Calculated properties

Compound, Symmetry, Method, Remark, Bulk modulus [GPa]
yttrium nickel zinc oxide Y₂NiZnO₆, "R-3, #148", CHGNet 0.3.0 (machine-learned potential), -, 159
K4Pd2Te3Se, Cm, HSE06, -, 24
Ag-Cu compound Ag₃Cu₄, "I4mm, #107", PET-MAD-S 1.6 (machine-learned potential), -, 111
AgNCO, "P2₁/m, #11", HSE06+D3, -, 13
In3Ga2P5, I-4m2, PBEsol, -, 73
TaV5C6, C2/m, PET-OMAD-S (machine-learned potential), -, 289
Y₂SeSTe, "Imm2, #44", HSE12, -, 46
La-Sn compound La₄Sn₃, "I-43d, #220", PBEsol, -, 50
Pd-Ag-Zn compound PdAgZn₂, "Fm-3m, #225", MACE-MPA-0 (machine-learned potential), -, 107
Al₃PAs₂, "C2/m, #12", PBEsol, -, 95
Mg-Hf-Ni compound MgHf₂Ni₂, "P4/mbm, #127", PBEsol, -, 128
La-Sc-Zn-In compound LaScZnIn, "P4₂/mmc, #131", r2SCAN, -, 56
Mg-Ni-Cu compound Mg₂NiCu, "Fm-3m, #225", LDA, -, 91
potassium rubidium silver oxide KRb₂Ag₃O₆, "P2/m, #10", r2SCAN, -, 52
strontium lead zirconium oxide SrPbZr₃O₈, "Cm, #8", LC-ωPBE, -, 102
ordered FeGe₄As₁.₅P₂.₅, "P1, #1", PET-OMat-S (machine-learned potential), -, 83
Cu2HPS4, P1, PBEsol, -, 52
Ta2Ti3C5, Immm, PET-OMat-S (machine-learned potential), -, 273
Ga5P3As2, Cm, MACE-MPA-0 (machine-learned potential), -, 77
cadmium tin iodide CdSn₂I₆, "C2/m, #12", PET-OMAD-S+D3(BJ) (machine-learned potential), -, 20
La-Pt-In-Sn compound La₃Pt₃InSn₂, "Amm2, #38", MACE-MPA-0 (machine-learned potential), -, 85
Mn6Ga5Al, Cmmm, PBEsol, -, 151
Sc3Pd2Zn, P4/mmm, PBEsol, -, 108
ordered K₂.₅Na₀.₅P, "P3m1, #156", SevenNet-0 (machine-learned potential), doubtful: the cell is unstable against strain in DFT, 16
NaLiTiTeO6, R3, MACE-MPA-0 (machine-learned potential), -, 48
ordered BaPdSe₀.₅S₁.₅, "Pm, #6", PET-OMat-S+D3(BJ) (machine-learned potential), -, 45
ThZr₃N₄I₄, "I4mm, #107", SevenNet-l3i5+D3(BJ) (machine-learned potential), -, 38
Y-Zn-Al compound Y₃ZnAl₂, "P-3m1, #164", PBEsol, -, 69
ordered Hf₂TiSi₀.₅Ge₁.₅, "Cm, #8", MACE-MPA-0 (machine-learned potential), -, 137
CdSbAsO₅, "P-1, #2", MACE-MPA-0 (machine-learned potential), -, 41
lithium scandium iridium antimonide LiScIrSb, "F-43m, #216", PET-OMAD-S (machine-learned potential), -, 123
Sr2CaLaTe4, P2/m, PET-OMAD-S (machine-learned potential), -, 38